First-principles data

Compound, Space group, System, Theory, Remark, Result
MgZn2-type YRe₂, -, geometry optimized at the r²SCAN level, r2SCAN + Boltzmann transport with a constant relaxation time, this method missed its lab check on Hall coefficients for a constant mean free path; the mean Hall coefficient's sign depends on the scattering that is assumed, "weak-field ordinary Hall coefficient at 295 K with the magnetic field along the a axis 0.044 ×10⁻¹⁰ m³/C; ordinary Hall coefficient R_0 in the low-field limit (T = 295 K, H ∥ c, negative for electrons) 6.86 ×10⁻¹⁰ m³/C; orientationally averaged weak-field ordinary Hall coefficient at 295 K 2.32 ×10⁻¹⁰ m³/C"
La₃B₂N₄, #71, "relaxed using the r2SCAN functional, a the shortest axis and c the longest", PBEsol + Boltzmann transport with a constant mean free path, the same calculation in r2SCAN missed its lab check; a component's sign depends on the scattering that is assumed; so anisotropic that a polycrystal's value can lie far from the mean, "weak-field ordinary Hall coefficient at 295 K with the magnetic field along the a axis -17.0 ×10⁻¹⁰ m³/C; initial slope dρ_H/dB of the ordinary Hall resistivity for B ∥ b at 295 K (negative if electron-like) 8.04 ×10⁻¹⁰ m³/C; ordinary Hall coefficient R_0 in the low-field limit (T = 295 K, H ∥ c, negative for electrons) 3.91 ×10⁻¹⁰ m³/C; orientationally averaged weak-field ordinary Hall coefficient at 295 K -1.67 ×10⁻¹⁰ m³/C"
ZrRhGe, #62, "r2SCAN-relaxed structure, b < a < c", r2SCAN + Boltzmann transport with a constant mean free path, "this method missed its lab check; the bands' parts of the mean Hall coefficient nearly cancel, so unequal scattering could change even its sign", "weak-field ordinary Hall coefficient at 295 K with the magnetic field along the a axis -1.24 ×10⁻¹⁰ m³/C; initial slope dρ_H/dB of the ordinary Hall resistivity for B ∥ b at 295 K (negative if electron-like) 1.93 ×10⁻¹⁰ m³/C; ordinary Hall coefficient R_0 in the low-field limit (T = 295 K, H ∥ c, negative for electrons) 1.70 ×10⁻¹⁰ m³/C; orientationally averaged weak-field ordinary Hall coefficient at 295 K 0.797 ×10⁻¹⁰ m³/C"
C15 CaPd₂, -, geometry optimized at the r²SCAN level, HSE06 + Boltzmann transport with a constant relaxation time, the same calculation in r2SCAN missed its lab check on Hall coefficients for a constant mean free path, initial slope dρ_H/dB of the ordinary Hall resistivity at 295 K (negative if electron-like) -1.79 ×10⁻¹⁰ m³/C
SrCd2Ge2, I4/mmm, r2SCAN structure, r2SCAN with spin–orbit coupling + Boltzmann transport with a constant mean free path, the same calculation in r2SCAN missed its lab check; the mean Hall coefficient's sign depends on the scattering that is assumed, "weak-field ordinary Hall coefficient at 295 K with the magnetic field along the a axis -1.34 ×10⁻¹⁰ m³/C; ordinary Hall coefficient R_0 in the low-field limit (T = 295 K, H ∥ c, negative for electrons) -0.870 ×10⁻¹⁰ m³/C; orientationally averaged weak-field ordinary Hall coefficient at 295 K -1.18 ×10⁻¹⁰ m³/C"
delta′-NbN, -, geometry optimized at the r²SCAN level, PBEsol + Boltzmann transport with a constant relaxation time, the same calculation in r2SCAN missed its lab check on Hall coefficients for a constant mean free path; a component's sign depends on the scattering that is assumed, "weak-field ordinary Hall coefficient at 295 K with the magnetic field along the a axis 2.50 ×10⁻¹⁰ m³/C; ordinary Hall coefficient R_0 in the low-field limit (T = 295 K, H ∥ c, negative for electrons) -1.05 ×10⁻¹⁰ m³/C; orientationally averaged weak-field ordinary Hall coefficient at 295 K 1.32 ×10⁻¹⁰ m³/C"
Ir₂Al₉, #14, "relaxed using the r2SCAN functional, a the shortest axis and c the longest", PBEsol + Boltzmann transport with a constant mean free path, the same calculation in r2SCAN missed its lab check; a component's sign depends on the scattering that is assumed, orientationally averaged weak-field ordinary Hall coefficient at 295 K 3.17 ×10⁻¹⁰ m³/C
β-Mn-type Mo₃Re₂C, -, geometry optimized at the r²SCAN level, r2SCAN + Boltzmann transport with a constant mean free path, "this method missed its lab check; the bands' parts of the mean Hall coefficient nearly cancel, so unequal scattering could change even its sign", initial slope dρ_H/dB of the ordinary Hall resistivity at 295 K (negative if electron-like) -0.666 ×10⁻¹⁰ m³/C
LuAu2, I4/mmm, -, r2SCAN + Boltzmann transport with electron-phonon scattering, this method missed its lab check on Hall coefficients for a constant mean free path, "weak-field ordinary Hall coefficient at 295 K with the magnetic field along the a axis -1.87 ×10⁻¹⁰ m³/C; ordinary Hall coefficient R_0 in the low-field limit (T = 295 K, H ∥ c, negative for electrons) 2.26 ×10⁻¹⁰ m³/C; orientationally averaged weak-field ordinary Hall coefficient at 295 K -0.491 ×10⁻¹⁰ m³/C; Hall mobility μ_H limited by electron-phonon scattering (T = 295 K, from orientationally averaged quantities) 6.1 cm²/(V s)"
BaTl₂, #194, geometry optimized at the r²SCAN level, r2SCAN with spin–orbit coupling + Boltzmann transport with a constant mean free path, the same calculation in r2SCAN missed its lab check; the mean Hall coefficient's sign depends on the scattering that is assumed, "weak-field ordinary Hall coefficient at 295 K with the magnetic field along the a axis -56.2 ×10⁻¹⁰ m³/C; ordinary Hall coefficient R_0 in the low-field limit (T = 295 K, H ∥ c, negative for electrons) -82.3 ×10⁻¹⁰ m³/C; orientationally averaged weak-field ordinary Hall coefficient at 295 K -64.9 ×10⁻¹⁰ m³/C"
La₂Te₅, #63, "relaxed using the r2SCAN functional, a the shortest axis and b the longest", r2SCAN + Boltzmann transport with a constant relaxation time, "this method missed its lab check on Hall coefficients for a constant mean free path; without dispersion, so weakly bound layers or chains may lie too far apart; the mean Hall coefficient's sign depends on the scattering that is assumed; may not be converged; so anisotropic that a polycrystal's value can lie far from the mean; numerically unsure, as it hardly conducts in one direction", "weak-field ordinary Hall coefficient at 295 K with the magnetic field along the a axis 1.58 ×10⁻¹⁰ m³/C; initial slope dρ_H/dB of the ordinary Hall resistivity for B ∥ b at 295 K (negative if electron-like) 0.966 ×10⁻¹⁰ m³/C; ordinary Hall coefficient R_0 in the low-field limit (T = 295 K, H ∥ c, negative for electrons) -5.72 ×10⁻¹⁰ m³/C; orientationally averaged weak-field ordinary Hall coefficient at 295 K -1.06 ×10⁻¹⁰ m³/C"
NiAs-type ScTe, #194, geometry optimized at the r²SCAN level, PBEsol + Boltzmann transport with a constant mean free path, "the same calculation in r2SCAN missed its lab check; without dispersion, so weakly bound layers or chains may lie too far apart; so anisotropic that a polycrystal's value can lie far from the mean", "weak-field ordinary Hall coefficient at 295 K with the magnetic field along the a axis -2.62 ×10⁻¹⁰ m³/C; ordinary Hall coefficient R_0 in the low-field limit (T = 295 K, H ∥ c, negative for electrons) 9.81 ×10⁻¹⁰ m³/C; orientationally averaged weak-field ordinary Hall coefficient at 295 K 1.52 ×10⁻¹⁰ m³/C"
Ca₂Cu₂Ga, #71, "relaxed using the r2SCAN functional, a the shortest axis and c the longest", r2SCAN + Boltzmann transport with a constant mean free path, this method missed its lab check; the mean Hall coefficient's sign depends on the scattering that is assumed; so anisotropic that a polycrystal's value can lie far from the mean, "weak-field ordinary Hall coefficient at 295 K with the magnetic field along the a axis -2.97 ×10⁻¹⁰ m³/C; initial slope dρ_H/dB of the ordinary Hall resistivity for B ∥ b at 295 K (negative if electron-like) 2.88 ×10⁻¹⁰ m³/C; ordinary Hall coefficient R_0 in the low-field limit (T = 295 K, H ∥ c, negative for electrons) 3.43 ×10⁻¹⁰ m³/C; orientationally averaged weak-field ordinary Hall coefficient at 295 K 1.11 ×10⁻¹⁰ m³/C"
Zr₅Sb₃As, #193, geometry optimized at the r²SCAN level, LAK + Boltzmann transport with a constant relaxation time, the same calculation in r2SCAN missed its lab check on Hall coefficients for a constant mean free path; a component's sign depends on the scattering that is assumed, "weak-field ordinary Hall coefficient at 295 K with the magnetic field along the a axis -6.46 ×10⁻¹⁰ m³/C; ordinary Hall coefficient R_0 in the low-field limit (T = 295 K, H ∥ c, negative for electrons) -0.701 ×10⁻¹⁰ m³/C; orientationally averaged weak-field ordinary Hall coefficient at 295 K -4.54 ×10⁻¹⁰ m³/C"
Hf₂Au, #139, -, PBEsol + Boltzmann transport with electron-phonon scattering, the same calculation in r2SCAN missed its lab check on Hall coefficients for a constant mean free path, "weak-field ordinary Hall coefficient at 295 K with the magnetic field along the a axis 13.0 ×10⁻¹⁰ m³/C; ordinary Hall coefficient R_0 in the low-field limit (T = 295 K, H ∥ c, negative for electrons) 2.81 ×10⁻¹⁰ m³/C; orientationally averaged weak-field ordinary Hall coefficient at 295 K 9.58 ×10⁻¹⁰ m³/C; Hall mobility μ_H limited by electron-phonon scattering (T = 295 K, from orientationally averaged quantities) 35 cm²/(V s)"
Sc₂RuIn, #123, geometry optimized at the r²SCAN level, LAK + Boltzmann transport with a constant mean free path, the same calculation in r2SCAN missed its lab check, "weak-field ordinary Hall coefficient at 295 K with the magnetic field along the a axis 2.70 ×10⁻¹⁰ m³/C; ordinary Hall coefficient R_0 in the low-field limit (T = 295 K, H ∥ c, negative for electrons) 9.55 ×10⁻¹⁰ m³/C; orientationally averaged weak-field ordinary Hall coefficient at 295 K 4.99 ×10⁻¹⁰ m³/C"
LuCu₂, #74, "relaxed using the r2SCAN functional, a the shortest axis and c the longest", r2SCAN with spin–orbit coupling + Boltzmann transport with a constant mean free path, the same calculation in r2SCAN missed its lab check, "weak-field ordinary Hall coefficient at 295 K with the magnetic field along the a axis -0.624 ×10⁻¹⁰ m³/C; initial slope dρ_H/dB of the ordinary Hall resistivity for B ∥ b at 295 K (negative if electron-like) 0.346 ×10⁻¹⁰ m³/C; ordinary Hall coefficient R_0 in the low-field limit (T = 295 K, H ∥ c, negative for electrons) 1.48 ×10⁻¹⁰ m³/C; orientationally averaged weak-field ordinary Hall coefficient at 295 K 0.401 ×10⁻¹⁰ m³/C"
Lu₄C₇, #14, "relaxed using the r2SCAN functional, a the shortest axis and b the longest", r2SCAN with spin–orbit coupling + Boltzmann transport with a constant mean free path, "the same calculation in r2SCAN missed its lab check; its Fermi surface is small, so slight doping could change this greatly; it has a gap, or nearly one, in some functional, so may be no metal; the mean Hall coefficient's sign depends on the scattering that is assumed; so anisotropic that a polycrystal's value can lie far from the mean", orientationally averaged weak-field ordinary Hall coefficient at 295 K 16.8 ×10⁻¹⁰ m³/C
SrCd₂Ga₂, #139, geometry optimized at the r²SCAN level, LAK + Boltzmann transport with a constant mean free path, the same calculation in r2SCAN missed its lab check, "weak-field ordinary Hall coefficient at 295 K with the magnetic field along the a axis 2.27 ×10⁻¹⁰ m³/C; ordinary Hall coefficient R_0 in the low-field limit (T = 295 K, H ∥ c, negative for electrons) 0.990 ×10⁻¹⁰ m³/C; orientationally averaged weak-field ordinary Hall coefficient at 295 K 1.85 ×10⁻¹⁰ m³/C"
LaCu2Sn2, P4/nmm, r2SCAN structure, LAK + Boltzmann transport with a constant mean free path, the same calculation in r2SCAN missed its lab check, "weak-field ordinary Hall coefficient at 295 K with the magnetic field along the a axis 4.49 ×10⁻¹⁰ m³/C; ordinary Hall coefficient R_0 in the low-field limit (T = 295 K, H ∥ c, negative for electrons) 3.10 ×10⁻¹⁰ m³/C; orientationally averaged weak-field ordinary Hall coefficient at 295 K 4.03 ×10⁻¹⁰ m³/C"
δ-YH₂, #225, -, RPBE + Boltzmann transport with electron-phonon scattering, the same calculation in r2SCAN missed its lab check on Hall coefficients for a constant mean free path, initial slope dρ_H/dB of the ordinary Hall resistivity at 295 K (negative if electron-like) 0.129 ×10⁻¹⁰ m³/C; 295 K carrier Hall mobility (phonon scattering only) 0.85 cm²/(V s)
ZrCu₄Ag, #216, -, r2SCAN + Boltzmann transport with electron-phonon scattering, this method missed its lab check on Hall coefficients for a constant mean free path, initial slope dρ_H/dB of the ordinary Hall resistivity at 295 K (negative if electron-like) -0.499 ×10⁻¹⁰ m³/C; 295 K carrier Hall mobility (phonon scattering only) 1.6 cm²/(V s)
B2 PdAl, -, geometry optimized at the r²SCAN level, HSE06 + Boltzmann transport with a constant mean free path, the same calculation in r2SCAN missed its lab check, initial slope dρ_H/dB of the ordinary Hall resistivity at 295 K (negative if electron-like) 0.655 ×10⁻¹⁰ m³/C
CaIr₂Ge₂, #139, geometry optimized at the r²SCAN level, r2SCAN with spin–orbit coupling + Boltzmann transport with a constant mean free path, the same calculation in r2SCAN missed its lab check, "weak-field ordinary Hall coefficient at 295 K with the magnetic field along the a axis 2.63 ×10⁻¹⁰ m³/C; ordinary Hall coefficient R_0 in the low-field limit (T = 295 K, H ∥ c, negative for electrons) -3.51 ×10⁻¹⁰ m³/C; orientationally averaged weak-field ordinary Hall coefficient at 295 K 0.584 ×10⁻¹⁰ m³/C"